Computed values

crystal & system & theory & remark & result \\
\hline
bilayer of WSiGeN4 (N-Ge-N-W-N-Si-N from the bottom) on WSi2N4 in AbBcBbA CbBaBbC stacking & bottom-up stacking notation, uppercase anions, strained into a commensurate 1×1 cell & rev-vdW-DF2 & not checked against measurements & energy relative to AbBcBbA BaAcAaB stacking 35.41 meV per unit cell; interlayer spacing between the facing atomic planes 3.057 Å; electrostatic potential step (vacuum above minus below) 526.1 mV; interlayer shear mode of rigid layers 8.3 cm-1; interlayer breathing mode of rigid layers 24.4 cm-1 \\
bilayer of MoSiGeN4 (N-Ge-N-Mo-N-Si-N from the bottom) on MoSiGeN4 (N-Si-N-Mo-N-Ge-N from the bottom) midway between AbBcBbA BaAcAaB and AbBcBbA CbBaBbC stacking & site order: bottom to top, uppercase = anion & rev-vdW-DF2 & not checked against measurements & energy relative to AbBcBbA BaAcAaB stacking 27.12 meV per unit cell; interlayer spacing between the facing atomic planes 2.989 Å \\